DFT results

formula  system  functional  remark  result
GaN(10-10) (bare)  band of the skeletal bend at N bonded to two C and Ga (mixed with the Ga-N stretch of N bonded to two C and Ga; skeletal bend at Ga bonded to four N; one mode per cell) at the reacting site after the step SiMe3(NMe2) → SiMe3* + NMe2*, cell area 1.0 nm²  rev-vdW-DF2  the product may have lower forms  harmonic vibrational frequency 345 cm-1
reaction of adsorbed H2O with adsorbed oxygen to form 2 adsorbed OH on Rh(211) carrying 7.5 preadsorbed O atoms per nm²  surface cell area 1.07 nm²  rev-vdW-DF2  not checked against measurements  energy of reaction with all species adsorbed separately -0.72 eV
reaction Sc(acac)3* → Sc(acac)2* + acac* on Al/Sc-terminated Al3Sc(111) precovered with 10.3 Sc per nm²  2.03 nm² cell, acac: acetylacetonate  rev-vdW-DF2  this method missed its lab check on clean surfaces' barriers; the saddle has no imaginary mode on a rigid slab  ETS − E(gas-phase reactant) -11.19 eV
Zr-site-substituted SrZrO3 in the perovskite structure (6 Sn per 8 f.u.)  1 SQS cell, stress = 0  LDA  not checked against measurements  E − 0.25 E(perovskite SrZrO3) − 0.75 E(perovskite SrSnO3) -32.4 meV per formula unit